## m-zirconium(IV) oxide, substitutional Tc on the Zr site, charge -1, spin 1, about C1 symmetry, nucleus: Zr with 7 O at 2.05 to 2.27 Å, 3.18 Å from the atom with the most spin
HSE06 results
remark: not checked against measurements
⁹¹Zr quadrupole coupling constant C_Q: -19.7 MHz
η_Q: 0.39